Computed values

ZnMn2S4 (Fd-3m); r2SCAN; density of states at the Fermi level: 0.43 per eV per atom
Pt3Bi2S2 (I213); r2SCAN; ΔHf: -0.38 eV atom⁻¹
Cs3KSb2O5 (Cm); r2SCAN+rVV10; minimum antimony–oxygen bond distance d_min: 1.91 Å; minimum potassium–oxygen bond distance d_min: 2.65 Å; minimum cesium–oxygen bond distance d_min: 3.07 Å
NaLiB2N2H10 (P-1, #2); r2SCAN; electron effective mass at 17° from [110]: 0.82 m0; electron effective mass at 20° from [1−11]: 2.1 m0; electron effective mass at 2° from [011]: 4.9 m0